r²SCAN with HSE06 band edges gives Cu vacancy in Tb3CuSiSe7 (P63) (remark: further charges may be stable; 4f levels left out) an acceptor ionization energy (0/−) of 0.25 eV and a (0/−) acceptor level below the conduction band of 2.10 eV.

r2SCAN meta-GGA predicts that the (112) surface of Pd5SnP (P4/mmm) (ending in 2 Pd over PdSnP) has a surface energy γ of 1.19 J/m^2.

r2SCAN meta-GGA predicts that V_O migration in polar orthorhombic HfO2 (+2 charge state) (remark: not checked against measurements) has a migration barrier for the third-shortest hop (2.65 Å) of 0.72 eV.

r²SCAN with HSE06 band edges gives H at an interstitial site in orthorhombic BiAgSCl2 (Cmcm) a luminescence band width at room temperature for capture of a hole by the defect with charge 0 of 0.50 eV.